WC run on In3Sc2YN6 (P-3m1, no. 164) (remark: doubtful: it includes the strain energy of another functional's geometry) finished: E_f = -1.14 eV/atom
r²SCAN run on Li5NBr2 (Immm) finished: E_f = -1.20 eV/atom
PBEsol+SOC run on Nb3W5 (Pm, no. 6) (remark: doubtful: it includes the strain energy of another functional's geometry) finished: E_f = 0.15 eV/atom
LDA run on Al5Rh4Ni (P4/m, no. 83) (remark: doubtful: it includes the strain energy of another functional's geometry) finished: E_f = -0.98 eV/atom
r²SCAN run on MgCd2S2Te (P3m1, no. 156) finished: E_f = -0.93 eV/atom
r²SCAN run on HgBa2O2Br2 (C2/m, no. 12) finished: E_f = -2.25 eV/atom
GGA-PBEsol run on Ga2Fe (Pmmm, no. 47) finished: E_f = -0.23 eV/atom
WC run on GaHgAsS (R3m, no. 160) (remark: doubtful: it includes the strain energy of another functional's geometry) finished: E_f = -0.30 eV/atom
HSE run on PtSi2 (Fm-3m, no. 225) finished: E_f = -0.50 eV/atom
r²SCAN run on ZnMg3Na2Rb2As4 (Fmm2, no. 42) finished: E_f = -0.72 eV/atom
r²SCAN run on In2SSe2 (R-3m, no. 166) (remark: doubtful: it includes the strain energy of another functional's geometry) finished: E_f = -0.66 eV/atom
PET-MAD-S 1.6 (machine-learned potential) run on Hf2CTe (R-3m, no. 166) finished: E_f = -0.93 eV/atom